crystal, space group, case, functional, remark, result
HCHO adsorbed on θ-CuAl2(001) with Al termination, -, -, rev-vdW-DF2, this method missed its lab check, "adsorption energy (negative if bound) -2.54 eV; formation energy (against CH4(g), H2O(g) and H2(g)) -0.20 eV"
gas-phase reaction BCl2(NCO) → BCl2 + NCO, -, -, r²SCAN-D4//PBE0-D3(BJ), not checked against measurements, bond dissociation enthalpy at 298 K 530.1 kJ/mol
OH⁻-mediated Si–Ge bond scission in the SiGe model cluster SiHF2-GeH3 in water, -, "microsolvated by 3 extra waters, 1 mol/L etchant, associative route", B3LYP-D4/C-PCM, "this method missed its lab check; rough, as its top isn't a saddle; ωB97M-V's barriers for Ge and SiGe are far above those from measured etch rates", Gibbs energy rise at 25 °C (between the two points that set ωB97M-V's barrier) 39.0 kJ/mol
H at an interstitial site near the interface between HfO2/SiO2 and strained Si0.5Ge0.5(001) (in-plane lattice parameter of Si), -, "6.7 Å into the Si0.5Ge0.5 from interface 1, the upper (001) face of Si0.5Ge0.5 against SiO2, bonded to 1 Ge + 1 Si at charge +1, bonded to 1 Si at charge -1", HISS, one site in one model; shallow levels aren't counted; includes a wider rearrangement of the stack; its depth differs with its charge, stable charge with the Fermi level at the VBM of Si0.5Ge0.5 1 e; stable charge with the Fermi level at the CBM of Si0.5Ge0.5 -1 e
gaseous GeClI3⁻, -, "doublet, anion of: chlorotriiodogermane", ωB97X-D3(BJ), -, largest I-Ge-I angle 117 degrees
*SiH2CH3 → *SiHCH3 + *H on CoSi2(111) (Si-terminated), -, -, r²SCAN+rVV10//rev-vdW-DF2, the same calculation in rev-vdW-DF2 missed its lab check; the top lies below the separated reactants or products, activation barrier from the adsorbed reactant -0.01 eV
N on O's site in amorphous Ga2O3, -, "at an O site originally bonded to Ga at 1.86 Å, Ga at 1.90 Å, Ga at 1.92 Å", HSE06 (relaxed in HSE06), "a learned potential made the glass; not checked against measurements, and a related check on crystals missed; one site in one model", transition level below conduction band (+1/0) 1.33 eV; transition level below conduction band (0/-1) 1.58 eV; transition level above valence band (+1/-1) 1.84 eV; transition level above valence band (+1/0) 1.96 eV; transition level above valence band (0/-1) 1.71 eV
alpha-quartz SiO2, P3221, "interstitial K, net spin 1 μB at charge 0 and 0 μB at charge -1, in a metastable form at charge 0", r²SCAN + one-dimensional multiphonon theory with HSE06 coupling, "one charge is never the lowest (negative U); other routes probably dominate; such values missed their lab check badly, and real capture can be far faster", direct multiphonon capture cross-section at 300 K (hole capture at charge -1) 2.1e-21 cm²